Within r²SCAN on HSE06 geometries, C replacing O in c-indium oxide (charge +3, spin 1/2, about C1 symmetry, nucleus: In with 5 O at 2.09 to 2.18 Å, 4.19 Å from the atom with the most spin) (remark: this charge is never the stable one; the isotropic part lacks core polarization) is found to have an A_iso(¹¹⁵In) of 71.3 MHz and an anisotropic ¹¹⁵In hyperfine interaction constant b (A∥ = a + 2b) of 1.68 MHz.